{"formula": "orthorhombic tungsten trioxide", "sg": "No. 60", "xc": "PBEsol", "calculated E_g [eV]": 1.4, "measured": "WO3 (P21/c): band gap = 2.7 eV"}
{"formula": "ErCoC", "sg": "No. 131", "xc": "HSE06", "calculated E_g [eV]": 0.0}
{"formula": "Cr3Pt12Al", "sg": "No. 123", "xc": "optB88-vdW", "calculated E_g [eV]": 0.0}
{"formula": "K2TcF6", "sg": "P-3m1", "case": "on the lattice of Ag2TcF6", "xc": "PBEsol", "calculated E_g [eV]": 0.0}
{"formula": "Li2Nb2SeTe3", "sg": "No. 156", "case": "external pressure of 4 GPa", "xc": "HSE06", "calculated E_g [eV]": 0.9}
{"formula": "Y2Ag", "sg": "No. 189", "xc": "SCAN+rVV10", "calculated E_g [eV]": 0.0}
{"formula": "CaPd2SiP", "sg": "No. 107", "case": "under uniaxial strain of -0.5% in the [100] direction", "xc": "PBEsol", "calculated E_g [eV]": 0.0}
{"formula": "CO2", "sg": "Fm-3m", "xc": "GAM", "calculated E_g [eV]": 0.0}
{"formula": "face-centered cubic Rn", "xc": "HSE12+SOC", "calculated E_g [eV]": 5.2}
{"formula": "LuSc3Ru6Ni2", "sg": "R3m", "xc": "PBEsol", "calculated E_g [eV]": 0.0}
{"formula": "Sc5AlGaN7", "sg": "No. 160", "xc": "r2SCAN", "calculated E_g [eV]": 0.6}
{"formula": "MgZrF6 (magnesium hexafluorozirconate)", "sg": "No. 123", "case": "67% unlike-species pairs, P4/mmm ordering", "xc": "HISS", "calculated E_g [eV]": 7.7}
{"formula": "Pd3InSn2", "sg": "No. 187", "case": "external pressure of 2 GPa", "xc": "HSE06", "calculated E_g [eV]": 0.0}
{"formula": "C3ClN", "sg": "No. 11", "case": "external pressure of 3 GPa", "xc": "HSE06+D3", "calculated E_g [eV]": 4.5}
{"formula": "MnFePdNi", "sg": "No. 10", "xc": "TM", "remark": "not the ground state", "calculated E_g [eV]": 0.0}
{"formula": "HfSn4S4Se6", "sg": "No. 156", "case": "biaxial ε_∥ = +1%, (0001) plane", "xc": "HSE06+D3(BJ)", "calculated E_g [eV]": 1.3}
{"formula": "Co3PtNi2", "sg": "No. 10", "case": "uniaxial [010] strain of +2.25%, laterally clamped", "xc": "PBEsol", "calculated E_g [eV]": 0.0}
{"formula": "TiPdGe", "sg": "No. 189", "case": "under uniaxial strain of +1% in the [1-100] direction", "xc": "HSE06", "calculated E_g [eV]": 0.0}
{"formula": "ZrNb3Co", "sg": "No. 160", "xc": "HSE06", "calculated E_g [eV]": 0.0}
{"formula": "Ni2Se3", "sg": "R-3m", "xc": "r2SCAN+rVV10", "calculated E_g [eV]": 0.0}
{"formula": "Cs2NaCoC6N6", "sg": "Fm-3m", "xc": "GLLB-SC", "calculated E_g [eV]": 6.6}
{"formula": "AlBN2", "sg": "No. 25", "case": "external pressure of 2 GPa", "xc": "r2SCAN+rVV10", "calculated E_g [eV]": 3.2}
{"formula": "Al7AsSb6", "sg": "No. 119", "xc": "AM05", "calculated E_g [eV]": 1.0}
{"formula": "ZnPd2Ag", "sg": "No. 225", "xc": "AM05", "calculated E_g [eV]": 0.0}
{"formula": "PbI2", "case": "sheet, +0.5% biaxial strain in its plane", "xc": "HSE06@PBE", "calculated E_g [eV]": 3.2}
{"formula": "ordered LuSe0.8S0.2", "sg": "No. 139", "xc": "HSE06", "calculated E_g [eV]": 0.0}
{"formula": "Nb4Rh4As3P", "sg": "No. 6", "xc": "HSE06", "calculated E_g [eV]": 0.0}
{"formula": "NbSe (niobium monoselenide)", "sg": "No. 194", "case": "constrained to the NbS lattice", "xc": "r2SCAN", "calculated E_g [eV]": 0.0}
{"formula": "KCuBi2O2Se2", "sg": "No. 115", "xc": "sX-LDA", "calculated E_g [eV]": 1.3}
{"formula": "BiAs3Se6", "sg": "P21/m", "case": "+1.5% biaxial strain in the (001) plane", "xc": "LDA", "calculated E_g [eV]": 0.4}
{"formula": "B4 magnesium selenide", "xc": "HSE06", "calculated E_g [eV]": 3.6, "measured": "MgSe (zincblende, F-43m): band gap = 4.0 eV"}
{"formula": "Ti3Cu4", "sg": "No. 139", "xc": "LDA (VWN)", "calculated E_g [eV]": 0.0}